ScIr3B (Pbam)
functional: r2SCAN
density: 15.49 g/cm3
decomposition energy ΔEd (compound minus competing phases): 42 meV/atom
cohesive energy (E_coh): 7.07 eV/atom
density of states at the Fermi level: 0.41 per eV per atom

rhombohedral Mg2Ni3O8 (R-3m, No. 166)
functional: r2SCAN+U
density: 4.35 g/cm3
decomposition energy ΔEd (compound minus competing phases): 45 meV/atom

rhombohedral Ge4SbPTe4 (R3m, No. 160)
functional: r2SCAN
density: 5.81 g/cm3
decomposition energy ΔEd (compound minus competing phases): 84 meV/atom
cohesive energy (E_coh): 3.05 eV/atom

orthorhombic LiBiTe2 (Fdd2, No. 43)
functional: r2SCAN+rVV10
density: 6.53 g/cm3
decomposition energy ΔEd (compound minus competing phases): 43 meV/atom
cohesive energy (E_coh): 2.86 eV/atom